Calculated properties

| crystal | symmetry | functional | wavenumber of the most intense infrared band [cm^-1] | intensity of the strongest IR band [km/mol] | IR intensity summed over all modes [km/mol] | maximum polar LO phonon wavenumber [cm^-1] |
|---|---|---|---|---|---|---|
| barbosalite (Fe₃(PO₄)₂(OH)₂) | - | r2SCAN+U and HSE06 | 1001 | 1959 | 17119 | 3490 |
| Ca₂BiAlO₆ | P2₁/c | r2SCAN | 406 | 744 | 8114 | 694 |